Task: estimate the r²SCAN+rVV10 result for InK11O16P4 in P1.
Answer: ΔEf -2.36 eV atom⁻¹